{"formula": "bare (101̄0) face of GaN", "case": "surface N atom (bonded to 3 Ga, and to Al of the adsorbate; 0.1 Å above the adsorbate-free surface's top heavy atom; one of 2 alike) beside reacted AlMe3 (split into CH3Al (on Ga and N) and 2 × CH3 (on Ga)), coverage = 1.01/nm2", "xc": "r2SCAN on r2SCAN+rVV10 geometries", "remark": "other products may be lower", "initial-state Bader charge of N (no core hole) [e]": -1.84, "Bader charge on core-ionised N, counting the hole's positive charge [e]": -1.47}
{"formula": "reactant-side complex (gas-phase ligand exchange, Ta(CH₃)₃Cl₂ + GeH₄ → TaH(CH₃)₂Cl₂ + GeH₃CH₃)", "case": "total electron spin 0", "xc": "PBE0-D3(BJ)//ωB97X-D3(BJ)", "remark": "not checked against measurements", "H_rel (298 K, separated reactants as zero) [kJ/mol]": -5.5}
{"formula": "alpha-alumina", "sg": "R3̄c", "case": "complex formed by a F-for-O substitution and an O monovacancy (F(O)–V(O)), total magnetic moment 1 μB for q = 0 and 0 μB for q = -1", "xc": "DD-r2SCAN", "remark": "such values missed their lab check", "luminescence band width at 0 K for capture of a hole by the defect with charge -1 [eV]": 0.75}
{"formula": "the reaction CH2* → CH* + H* on Al/Cu-terminated η2-CuAl(001) (axes b < c < a)", "xc": "RPBE//rev-vdW-DF2", "remark": "not checked against measurements", "reaction energy with each species adsorbed separately [eV]": 0.56}
{"formula": "amorphous phase of In-Ga-Zn-O with 1:4:1 cation stoichiometry", "case": "O atom (bonded to 1 Ga and 2 Zn; 2.76 Å from the defect) at an O vacancy holding two H (charge +2; as one H on metal and a hydroxyl; the missing O was bonded to 3 Ga; nearest metals Ga at 1.5 Å, Zn at 2.9 Å, Ga at 3.0 Å, Ga at 3.0 Å and Ga at 3.0 Å)", "xc": "r2SCAN meta-GGA", "remark": "such values missed their lab check; a learned potential made the glass; includes a lasting rearrangement of the glass", "C_Q (e²qQ/h) of ¹⁷O [MHz]": 4.98, "η (EFG)": 0.56}
{"formula": "amorphous SiO2 on amorphous InGaZnO4", "case": "Ga vacancy with added 2 H (charge +1; 2.1 Å into the amorphous InGaZnO4 from the interface; nearest its centre are H at 1.0 Å, H at 1.2 Å and O at 1.7 Å) in a stack", "xc": "PBEsol on HSE06 geometries", "remark": "atoms' shifts narrowly missed their lab check; one small model of the interface; includes a wider rearrangement of the stack; an unsure alignment; atoms move off their sites", "defect-induced initial-state ΔE_B(In 3d) for one atom at a distance of 2.8 Å from the defect center [eV]": 0.21, "defect-induced initial-state ΔE_B(Zn 2p) for one atom at a distance of 2.8 Å from the defect center [eV]": 0.59, "change in O 1s binding energy on introducing the defect (initial-state model, single atom, lower in value of 2 kinds of site 3.2 Å from the defect centre) [eV]": 0.01, "defect-induced O 1s XPS binding energy shift in the initial-state approximation for the one atom of the higher-valued of 2 types located 3.2 Å from the center of the defect [eV]": 1.04, "defect-induced initial-state ΔE_B(Ga 2p) for one atom at a distance of 3.3 Å from the defect center [eV]": 0.16, "defect-induced initial-state ΔE_B(O 1s) for one atom at a distance of 3.5 Å from the defect center [eV]": 2.06}
{"formula": "cubic gallium phosphide", "case": "H interstitial (Hᵢ), total magnetic moment 0 μB for q = +1 and 1 μB for q = 0, metastable configuration at q = +1", "xc": "r2SCAN meta-GGA", "remark": "one charge is never the lowest (negative U); this method missed its lab check", "(+1/0) defect level above the top of the valence band [eV]": 0.86, "(+1/0) defect level below the bottom of the conduction band [eV]": 0.99}
{"formula": "monoclinic gallium oxide", "case": "Re-for-Ga substitution (Re(Ga)), charge +1, spin 3/2, on the Ga site with 6 O at a mean 2.00 Å, about Cs symmetry, nucleus: Ga with 4 O at 1.82 to 1.89 Å, 3.37 Å from the atom with the most spin", "xc": "r2SCAN on HSE06 geometries", "remark": "the isotropic part lacks core polarization; in a test radical the isotropic part was over 25% off the all-electron value", "A_iso(⁶⁹Ga) [MHz]": 20.0, "axial hyperfine coupling constant b of ⁶⁹Ga (with A∥ = a + 2b) [MHz]": 1.11}